Simulation summary

[DFT-HSE06] Na3 Nb1 O12 Si3 Zr1 (Cc): calculated bandgap = 4.72 eV
[DFT-r2SCAN] C16 Lu7 Nb8 Ti1 (P1̄): atomic volume = 12.3 Å^3/atom
[DFT-r2SCAN] C1 Cl1 La1 (C2/m): magnetic moment per atom = 0.00 μB per atom
[r²SCAN+D4] ZnAs2O4 (P21/c): ρ_calc = 4.66 g/cm3, energy above the lowest-energy combination of other phases = -14 meV atom⁻¹; vs experimental value: density 4.62 g/cm³ (leiteite, single crystal)
[r²SCAN+U] perovskite MnVO₃: shear elastic modulus = 97 GPa, modulus of elasticity in tension = 250 GPa
[DFT-r2SCAN] MgAu8Sn2 (Immm): ρ_calc = 14.40 g/cm3, energy above the lowest-energy combination of other phases = 43 meV atom⁻¹, atomization energy per atom = 3.39 eV per atom, density of states at the Fermi level = 0.28 per eV per atom
[DFT-r2SCAN] stannite-type copper magnesium tin sulfide, Va_Cu⁰: vacancy-induced change in total magnetic moment = 0.00 Bohr magnetons
[DFT-r2SCAN] B2 S6 Sr3 (R3̄c): magnetic moment per atom = 0.00 μB per atom
[r²SCAN+rVV10] Mo1 Pd4 (R3̄m): atomic volume = 14.8 Å^3/atom
[DFT-r2SCAN] N3 S1 Y4 (R3̄m), (011̄5) surface: WF = 2.51 eV
[DFT-r2SCAN] Nd2FeCo17Si8 (Fmmm): elongation of the Wulff shape = 1.018, flatness of the Wulff construction = 1.01, ⟨γ⟩_Wulff = 2.14 J m-2, energy of formation of a 5 nm nanocrystal = -0.180 eV per atom, sphericity of the equilibrium crystal shape = 0.97
[DFT-r2SCAN] cubic hafnium vanadate (Pa3̄): ρ_calc = 3.73 g/cm3, energy above the lowest-energy combination of other phases = -43 meV atom⁻¹, atomization energy per atom = 6.48 eV per atom
[DFT-r2SCAN] Ag2GeO3 (P212121): ρ_calc = 6.49 g/cm3, energy above the lowest-energy combination of other phases = 18 meV atom⁻¹, atomization energy per atom = 3.97 eV per atom
[r²SCAN+U] delafossite CuFeO2 (R-3m): mean linear CTE at 300 K (r2SCAN+U, full QHA) = 6.0 ppm/°C, proportion of the positive part of the thermal expansion coefficient α at 300 K cancelled by phonons with Grüneisen parameter γ < 0, from r2SCAN with a Hubbard U correction = 5 %
[r²SCAN+rVV10] Ag1 Bi2 Te4 (R3̄m): compression modulus = 41 GPa
[r²SCAN, for its lowest face] Co7 Gd2 (R3̄m): E_surf = 1.46 J m-2, workfunction ϕ = 2.74 eV